C₇H₅MnNO₅ [P2₁/c, monoclinic] was studied in r²SCAN+rVV10, where its quadrupole coupling size (Mn) equals 16.7 MHz and its highest NQR line (Mn) equals 4.87 MHz. Y₄SnC₂Bi [P-6m2, hexagonal] was studied in r2SCAN, where its plasma frequency equals 4.18 eV, its rms Fermi velocity equals 6.04 ×10⁵ m/s, its resistivity times mean free path equals 22.3 ×10⁻¹⁶ Ω m², its lowest plasma frequency equals 0.71 eV, its highest plasma frequency equals 5.09 eV and its resistivity times mean free path along best axis equals 15.4 ×10⁻¹⁶ Ω m². Within r2SCAN, Al₃RhY₄ [Pmm2, orthorhombic] is found to have a plasma frequency of 2.91 eV, a rms Fermi velocity of 3.25 ×10⁵ m/s, a resistivity times mean free path of 20.2 ×10⁻¹⁶ Ω m², a lowest plasma frequency of 1.58 eV, a highest plasma frequency of 3.85 eV and a resistivity times mean free path along best axis of 12.2 ×10⁻¹⁶ Ω m². Within r2SCAN, FeMnSi [P3m1, trigonal] is found to have a formation energy of -0.2 eV/atom.